Calculated properties

Task: estimate the r2SCAN+rVV10 result for initially bare Cu(111), after adsorbing 9.1 O per nm² (0.66 nm² cell) (remark: a rebuilt layer, which a real surface needn't reach; from a provisional projection).
Answer: avg. O-Cu ICOHP (added O bonded to 4 Cu, ≥1 of them over 0.6 Å above it) -2.31 eV and mean oxygen–copper bond order from ICOBI for added oxygen that is 4-fold coordinated by copper and sits over 0.6 Å below at least one of those atoms 0.29